DFT results

formula	case	method	remark	result
Q³ α-cristobalite SiO2(101) surface (4.9 SiOH nm⁻²)	band of the Hf-O stretch of OH bonded to Hf (one mode per cell) at the reacting site after the step Hf-O-H* + Hf(NMe2)4 → Hf-O-Hf(NMe2)3* + HNMe2 (earlier: HfCl4 binds at O-H and loses Cl as HCl, then H2O replaces the grafted group's Cl with OH, releasing HCl (three times)), slab model with a cell area of 1.6 nm²	r2SCAN+rVV10	the product may have lower forms	d_avg of the bonds involved in the stretching mode 1.981 Å; Cartesian force constant of the bonded pair projected onto the bond axis 18.4 eV/Å²
β-Si3N4(0001) with 6.0 NH2/nm² and 6.0 NH/nm²	band of the N-H stretch of hydrogen-bonded NH2 bonded to Hf and Si (one mode per cell) at the reacting site before the step N-H* + N-HfCl3* → (N)2HfCl2* + HCl (earlier: HfCl4 binds at N-H and loses Cl as HCl), slab model with a cell area of 1.5 nm²	rev-vdW-DF2	-	d_avg of the bonds involved in the stretching mode 1.036 Å
otherwise H-covered Si(110)	band of the Si-H stretch of SiH bonded to Ge and two Si (one mode per cell) beside the reacting site before the step SiHCl3(g) → SiHCl2* + Cl* (at two bonded surface atoms (bare Ge and bare Ge)), 1.3 nm² cell	rev-vdW-DF2	-	d_avg of the bonds involved in the stretching mode 1.511 Å
hydroxylated (-111)-oriented monoclinic HfO2 surface with 2.3 × 10¹⁴ terminal and 2.3 × 10¹⁴ bridging OH per cm²	band of the symmetric Hf-O stretch of OH bonded to two Hf (mixed with the bend of OH bonded to two Hf; Hf-O stretch of OH bonded to two Hf; 2 modes per cell) at the reacting site before the step O-H* + O-HfCl3* → (O)2HfCl2* + HCl (earlier: HfCl4 binds at O-H and loses Cl as HCl), slab model with a cell area of 1.3 nm²	rev-vdW-DF2	-	d_avg of the bonds involved in the stretching mode 2.121 Å
hydroxylated h-La2O3(0001) slab carrying 10.0 OH groups per nm²	band of the O-H stretch of hydrogen-bonded OH bonded to Hf and two La (one mode per cell) at the reacting site before the step O-HfCl3* + H2O → O-HfCl2(OH)* + HCl (earlier: HfCl4 binds at O-H and loses Cl as HCl), slab model with a cell area of 1.2 nm²	rev-vdW-DF2	one of several forms of this termination	d_avg of the bonds involved in the stretching mode 0.986 Å
bare (111)-oriented Rh	band of the Ti-Cl stretch of Cl bonded to Ti (one mode per cell) at the reacting site after the step TiCl4 → TiCl3* + Cl*, slab model with a cell area of 1.0 nm²	r2SCAN+rVV10	the product may have lower forms	d_avg of the bonds involved in the stretching mode 2.215 Å; Cartesian force constant of the bonded pair projected onto the bond axis 12.4 eV/Å²
clean Ge(100)-p(2×2) with buckled dimers	band of the symmetric C-H stretch of CH2 bonded to C and N (the lower in wavenumber of 2 such; one mode per cell) at the reacting site after the step Hf(NEtMe)4 → Hf(NEtMe)3* + NEtMe*, slab model with a cell area of 1.3 nm²	r2SCAN+rVV10	the product may have lower forms	d_avg of the bonds involved in the stretching mode 1.103 Å; Cartesian force constant of the bonded pair projected onto the bond axis 26.7 eV/Å²
hydroxyl-covered (0001) face of alpha-Al2O3 with 15.3 bridged OH groups/nm²	band of the O-H stretch of OH bonded to two Al (one mode per cell) at the reacting site before the step O-SiMe3* + Al2Me6 → O-Al2Me5* + SiMe4 (earlier: SiMe3(NMe2) binds at O-H and loses NMe2 as HNMe2), slab model with a cell area of 1.4 nm²	DFT-PBEsol	-	d_avg of the bonds involved in the stretching mode 0.968 Å